crystal	space group	theory	net moment [μB/atom]
Ba₄O₁₂RuSn₂Zr	No. 166	mBJ	0.10